First-principles data

According to optB86b-vdW on r2SCAN geometries, diffusion of interstitial Ir in palladium silicide (P6̄2m, no. 189) (remark: not checked against measurements) has an energy of the true interstitial above the lowest form, where it takes a host atom's site of 0.26 eV.
At the RPBE on r2SCAN geometries level, diffusion of interstitial Zn in hafnium diboride (P6/mmm, no. 191) (remark: not checked against measurements) shows an energy of the true interstitial above the lowest form, where it takes a host atom's site of 3.36 eV.